DFT results

When gaseous SrCl2 (name: strontium dichloride) is calculated with ωB97M-V without VV10//ωB97X-D3(BJ), the dipole moment is 4.27 D. When the gas-phase reaction Pt(MeCp)Me3 + H2 → PtHMe3 + MeCpH is calculated with ωB97M-V//PBE0-D3(BJ) (remark: not checked against measurements; oxidative addition wasn't searched), the activation enthalpy at 298 K (one step, from separated reactants) is 170.4 kJ/mol, the Gibbs energy of activation at 298 K and 1 bar (one step, from separated reactants) is 204 kJ/mol, the Gibbs energy of activation at 500 K and 1 bar (one step, from separated reactants) is 229 kJ/mol and the Gibbs energy of activation at 700 K and 1 bar (one step, from separated reactants) is 255 kJ/mol. We ran r2SCAN+rVV10 on a loss peak (mostly the O-H stretch of OH bonded to two Zr; the lower in wavenumber of 2 such) in the infrared difference spectrum (after less before, reacting groups only, field normal to the surface, 20 cm-1 line width) of the step O-H* + MoO2Cl2 → O-MoO2Cl* + HCl on hydroxylated m-ZrO2(-111) with 4.5 bridging OH/nm² (cell covering 1.3 square nanometres) (remark: such values missed their lab check in r2SCAN+rVV10; the product may have lower forms) and found that its harmonic wavenumber is 3746 cm-1. When the band of the bend of OH bonded to three Zn (the higher in wavenumber of 2 such; 4 modes per cell) at the reacting site before the step O-H* + MoO2Cl2 → O-MoO2Cl* + HCl on hydroxylated wurtzite ZnO(0001), with 5.6 bridging OH per nm² (1.1 nm² cell) is calculated with rev-vdW-DF2 (remark: such values missed their lab check in r2SCAN+rVV10; the slab has an unscreened polarization field), the harmonic wavenumber (intensity-weighted mean) is 582 cm-1. When ZrPdSi (space group Pnma) (r2SCAN structure, axes b < a < c) is calculated with r2SCAN + spin-orbit coupling (remark: its Fermi surface is small, so slight doping could change this greatly), the ballistic conductance per area (across the (001) plane) is 0.0425 ×10¹⁵ S/m², the ballistic conductance per area (across the (100) plane) is 0.0443 ×10¹⁵ S/m², the ballistic conductance per area (across the (010) plane) is 0.0573 ×10¹⁵ S/m², the ballistic conductance per area (across the (110) plane) is 0.0557 ×10¹⁵ S/m², the ballistic conductance per area (across the (101) plane) is 0.0429 ×10¹⁵ S/m² and the ballistic conductance per area (across the (011) plane) is 0.0546 ×10¹⁵ S/m². When missing O atom with 2 H atoms added, near the boundary of amorphous Al2O3 on amorphous In3GaZn2O8 (a-In3GaZn2O8 side of interface 1, d = 0.4 Å) is calculated with r2SCAN (remark: one site in one model; the passivant doesn't stay bonded at the defect; this method missed its lab check), the O-H bond length (charge state +4) is 0.972 Å, the harmonic O-H stretch wavenumber (charge state +4) is 3585 cm-1, the anharmonic O-H stretch wavenumber (charge state +4) is 3359 cm-1, the harmonic O-D stretch wavenumber (charge state +4) is 2610 cm-1 and the anharmonic O-D stretch wavenumber (charge state +4) is 2491 cm-1. We ran HSE06 at r2SCAN's lattice on a complex of H at an interstitial site and a Hf vacancy defect (H_i–v_Hf) in monoclinic HfO2 (space group P2_1/c) (charge -3, C1 symmetry, local vibrational mode: the 2nd highest of 2, a bend or wag of H across its bond to O) and found that its harmonic wavenumber is 1027 cm-1. When an isolated pair of neutral Na and Lu atoms (lowest electronic state found) is calculated with scalar-relativistic r2SCAN, the highest occupied orbital energy (0.25 Å apart) is -3.87 eV, the highest occupied orbital energy (0.3 Å apart) is -4.86 eV, the highest occupied orbital energy (0.35 Å apart) is -5.92 eV, the highest occupied orbital energy (0.4 Å apart) is -4.99 eV, the highest occupied orbital energy (0.45 Å apart) is -4.23 eV and the highest occupied orbital energy (0.5 Å apart) is -3.55 eV. We ran PBEsol on RuAl (space group Pm-3m) (sheared along [1-11] on (110), cell otherwise free to relax) and found that its true shear stress (at 1.4% shear strain) is 1.38 GPa, its true shear stress (at 3.5% shear strain) is 3.44 GPa, its true shear stress (at 7% shear strain) is 6.85 GPa, its true shear stress (at 10.5% shear strain) is 10.1 GPa, its true shear stress (at 14% shear strain) is 13.1 GPa and its true shear stress (at 17.5% shear strain) is 15.4 GPa. When the decomposition CH3CC* → CH2CC* + H* over Si-terminated PtSi(011), indexed with b < a < c is calculated with harmonic transition-state theory on rev-vdW-DF2 (remark: this method missed its lab check on barriers), the log10 of the forward rate constant in s⁻¹ (200 °C) is 0.5, the log10 of the forward rate constant in s⁻¹ (300 °C) is 2.5, the log10 of the forward rate constant in s⁻¹ (400 °C) is 3.9 and the log10 of the backward rate constant in s⁻¹ (300 °C, per site at unit coverages) is 1.0. We ran ωB97X-D3(BJ) on gaseous TaCl5(PMe3)⁺ (doublet, cation of: pentachloro(trimethylphosphine)tantalum) and found that its zero-point energy is 3.311 eV. When the gas-phase dissociative ionization e⁻ + ScEtCl2 → ScEtCl⁺ (rearranged) + Cl + 2 e⁻ is calculated with B2GP-PLYP-D3(BJ)//ωB97X-D3(BJ) (remark: not checked against measurements), the thermochemical threshold energy at 0 K is 11.58 eV. When electron-impact dissociative attachment of AuCl(C2H4) gas forming Au(C2H4) and Cl⁻ is calculated with PBE0-D3(BJ)//ωB97X-D3(BJ) (remark: not checked against measurements), the thermochemical threshold energy at 0 K is 1.00 eV. When gaseous InMe(acac)⁺ (singlet, cation of: (acetylacetonato)(methyl)indium) is calculated with ωB97X-D3(BJ), the In-C distance (center to ligand) is 2.085 Å, the In-O distance (center to ligand) is 2.028 Å, the C-In-O angle is 135 degrees and the O-In-O angle is 91 degrees. When SiHI3 adspecies on the Si termination of Mo3Si(110) is calculated with rev-vdW-DF2 (remark: this method missed its lab check), the adsorption energy (negative if bound) is -2.30 eV and the formation energy (against HI(g), SiH4(g) and H2(g)) is -4.31 eV. We ran r2SCAN+rVV10 + harmonic transition-state theory on rescaled r2SCAN geometries and vibrations on Cl hopping between interstitial positions in TiAl3 (space group I4/mmm) (in the (001) plane, along the fastest axis) (remark: not checked against measurements; most of the impurity would be trapped at vacancies, so a measured diffusivity would be lower) and found that its log10 of the diffusivity in m²/s (100 °C) is -10.5, its log10 of the diffusivity in m²/s (400 °C) is -8.7, its log10 of the diffusivity in m²/s (800 °C) is -7.9, its activation energy of diffusion (Arrhenius slope at 400 °C) is 0.30 eV and its log10 of the diffusion prefactor D0 in m²/s (400 °C) is -6.5. We ran r2SCAN on r2SCAN+rVV10 geometries on a surface Ru atom (bonded to 9 Ru, and to Cl and Sn of the adsorbate; level with the adsorbate-free surface's top heavy atom) beside reacted SnCl4 (split into Sn (on Ru) and 4 × Cl (on Ru)) on bare Ru(0001) (coverage 0.99 per nm²) (remark: other products may be lower) and found that its Bader charge of Ru (ground state) is 0.05 e and its Bader charge of Ru (with the core hole, counting its charge) is -0.22 e. When C2H2 adspecies on the Si termination of NiSi2(111) is calculated with rev-vdW-DF2 (remark: this method missed its lab check on binding energies), the harmonic free energy of adsorption at 10 Pa (200 °C) is -0.61 eV, the harmonic free energy of adsorption at 10 Pa (300 °C) is -0.34 eV and the harmonic free energy of adsorption at 10 Pa (400 °C) is -0.08 eV. We ran PBEsol on hexagonal wurtzite Al0.67Sc0.33N with 2.08% anion-site As doping (σ = 0, single SQS configuration, Al32Sc16N47As) (remark: not checked against measurements) and found that its lattice constant a is 3.287 Å and its lattice constant c is 4.992 Å. When aqueous [Sc(C2H6O7P2)(H2O)5]⁺ (capped trigonal prismatic, singlet, ligand bound by 2 phosphoryl O, protonated at alcohol O and phosphoryl O ×2; ligand, in any protonation state: 1-hydroxyethane-1,1-diphosphonate) is calculated with ωB97M-V/SMD//B3LYP-D4 with no outer waters, the HOMO energy is -10.078 eV, the LUMO energy (may be a diffuse state) is 0.398 eV, the continuum solvation energy is -505.5 kJ/mol and the dipole moment (about the center of mass) is 27.97 D. We ran PBEsol on the band of the antisymmetric N-H stretch of weakly hydrogen-bonded NH2 bonded to Si (one mode per cell) at the reacting site after the step N-H* + SiMe3Cl → N-SiMe2Cl* + CH4 on NH2/NH-terminated β-Si3N4(0001) (6.0 NH2 nm⁻², 6.0 NH nm⁻²) (cell covering 1.5 square nanometres) (remark: the product may have lower forms) and found that its mean length of the stretching bonds is 1.025 Å. We ran PBEsol ΔSCF on r2SCAN+rVV10 geometries on a Cl atom (in ClH2Si; bonded to Si, and to Zn of the surface) of reacted SiH2Cl2 (split into ClH2Si (on O and Zn) and Cl (on Ga)) on bare, unpassivated amorphous InGaZnO4 (adsorbed at an areal density of 0.86/nm²) (remark: its lab check passed, but had no case like this; one small patch, and a learned potential made the glass; other products may be lower) and found that its core-level Cl 2p3/2 binding energy (from the vacuum level of the adsorbate-free surface, calibrated to one measured line) is 206.01 eV. When regular In–O bond near the interface between amorphous InGaZnO4 and amorphous Al2O3 on top of it (2.0 Å into the amorphous InGaZnO4 from interface 1, total charge 0, reaction: among the atoms of In-O + HF, a step that breaks In-O, In-O, In-O, In-O, Zn-O, O-Al and O-H and forms In-O, In-O, In-F, In-O, O-Al, O-Al and O-H) is calculated with HISS + transition-state theory with a kT/h prefactor (remark: one path at one site in one model; a more direct path may be much lower; may include a change elsewhere in the stack; not checked against measurements), the log10 of the zero-point-corrected forward rate per second (at 125 °C) is 2.2, the log10 of the zero-point-corrected forward rate per second (at 400 °C) is 6.8, the log10 of the zero-point-corrected reverse rate per second (at 125 °C) is -7.2 and the log10 of the zero-point-corrected reverse rate per second (at 400 °C) is 1.3. When an In atom (bonded to 5 O; 3.62 Å from the defect) at interstitial H (charge -1; as H on metal; nearest metals In at 1.7 Å, In at 2.0 Å, Ga at 2.6 Å, Ga at 2.7 Å and Ga at 3.5 Å) in non-crystalline In–Ga–Zn oxide with [In]:[Ga]:[Zn] = 3:2:1 is calculated with r2SCAN (remark: not checked against measurements; a learned potential made the glass; usually not the lowest form at this charge; without the cell's charged background, about 0.2 eV higher per unit of positive charge; with the core hole its sign may differ), the initial-state In 1s binding-energy shift (relative to its element's mean in the defect-free film) is 0.31 eV and the initial-state In 1s binding-energy shift (relative to the same atom without the defect) is -0.19 eV. When the reaction Si-N + H2O → Si-OH + H-N of one molecule with one Si-N bond in Hf2Si2O5N2 in the amorphous state (at one 1.69 Å bond picked for a low transition state, with the attacked Si bonded to 3 O and 1 N, and the leaving N to 1 Si and 3 Hf at angles of 95°, 97° and 138° to the bond, in the product) is calculated with r2SCAN+rVV10 (remark: a learned potential made the glass; other bonds change too; the attacked bond doesn't fully break), the Bader charge of the attacked Si is 3.20 e, the Bader charge of the leaving N is -1.80 e, the Bader charge of the molecule's O is -1.43 e and the Bader charge of the transferred H is 0.41 e. We ran r2SCAN+rVV10 on one CH4 molecule in organosilica glass (SiCOH) with Si:CH3 = 3:1 (model composition Si30C10O55H30) (saddle point at one cell's diffusion bottleneck, centred 1.74 Å from the closest atom of the pristine glass, with a shortest contact of 2.02 Å (H–H)) (remark: the glass is a bond-switching model) and found that its Bader charge of the molecule is 0.00 e, its longest bond length in the molecule is 1.092 Å, its largest displacement of an atom of the glass is 1.14 Å and its strain energy of the glass is 0.16 eV. When a C atom (in C6H15O3Si; bonded to 3 H and C; 5.3 Å above the adsorbate-free surface's top heavy atom; one of 2 alike) of reacted Si(OEt)4 (split into C6H15O3Si (on Ir and O) and C2H5O (on Ir)) on Ir(111), with a quarter layer of O in fcc hollows (2×2) (coverage 0.98 per nm²) is calculated with PBEsol ΔSCF on r2SCAN+rVV10 geometries (remark: its lab check passed, but had no case like this; other products may be lower; the hole is probably overscreened in this small cell; a charge-transfer final state, so the main line may lie higher), the core-level C 1s binding energy (from the Fermi level, calibrated to one measured line) is 285.34 eV. We ran r2SCAN on the Σ53 (6-41)[11-2] symmetric tilt grain boundary in rock-salt TiN (remark: not checked against measurements) and found that its work of separation is 3.05 J/m². We ran HSE06 on B_S in free-standing monolayer 1T-HfS2 (remark: depends on the cell's size; not checked against measurements) and found that its formation energy when neutral (from α-B and α-S) is 5.81 eV. We ran RPBE//PBE0-D3(BJ) on the gas-phase reaction CH2CHCHCHCCH → CH2CCHCHCCH + H and found that its reaction enthalpy at 298 K is 360.1 kJ/mol. When CO precursor or reactant on an unpassivated β-Ga2O3(010) surface (associative (non-dissociative) adsorption at 0.73 nm⁻²) is calculated with HSE06-D3//r2SCAN+rVV10 (remark: the surface is metastable, as it has a lower form; a bond of the surface opens), the adsorption energy (negative if bound) is -1.52 eV. We ran B2GP-PLYP-D3(BJ)//ωB97X-D3(BJ) on the gas-phase dissociative ionization e⁻ + Si(OMe)3 → Si(OMe)2⁺ + OCH3 + 2 e⁻ (remark: not checked against measurements) and found that its thermochemical threshold energy at 0 K is 11.27 eV.